When the reaction HfCp(NMe2)3 → C11H22HfN3* + H* (by C-H scission; HfCp(NMe2)3 = (cyclopentadienyl)tris(dimethylamido)hafnium) at a full inhibitor layer of acetylacetone (enol) (bound by Hacac → C5H7O2* + ½ H2; 2.7 per nm²) on clean W(110) (supercell area 1.48 nm², p_gas = 10 Pa) is calculated with transition-state theory on r2SCAN+rVV10 (remark: not checked against measurements; a product has no bond to the surface, and might desorb; with estimated vibrations), the log10 of the reverse rate constant in s⁻¹ (250 °C) is 0.3.
When the reaction [C6H5N]H* + Mo(NMe2)4 → [C6H5N]Mo(NMe2)3* + HNMe2 (Mo(NMe2)4 = tetrakis(dimethylamido)molybdenum) at a full inhibitor layer of aniline (bound by aniline → C6H6N* + ½ H2; 2.6 per nm²), less one molecule per cell, on clean Mo(110) (supercell area 1.54 nm², p_gas = 10 Pa) is calculated with transition-state theory on r2SCAN+rVV10 (remark: not checked against measurements; an unconfirmed saddle; with estimated vibrations), the log10 of the reverse rate constant in s⁻¹ (250 °C) is 10.1 and the log10 of the reaction probability per collision (250 °C) is -1.8.